Calculated properties

Within HSE06, SrBiO₃ [#14] is found to have a calculated energy band gap of 1.19 eV.

LuCuTe₂ [#160] was studied in HSE06, where its calculated energy band gap equals 1.01 eV.

KNb₃O₄F₂ [#8] (no spin) was studied in r2SCAN, where its calculated energy band gap equals 1.43 eV.

Within r²SCAN+rVV10, Sr₂(BN₂)(N₃) [#166] is found to have a calculated energy band gap of 2.35 eV.

CsLuHf₂O₆ [#2] was studied in HSE06, where its calculated energy band gap equals 6.30 eV.

Within r²SCAN0, RbB₂F₇ [#8] is found to have a calculated energy band gap of 11.57 eV.

Cs2SrMgBi2 [Ibam] was studied in HSE06, where its calculated energy band gap equals 1.22 eV.

Within an optimally tuned hybrid with spin-orbit coupling, chalcopyrite GaAlAs2 [I-42d] is found to have a calculated energy band gap of 2.13 eV.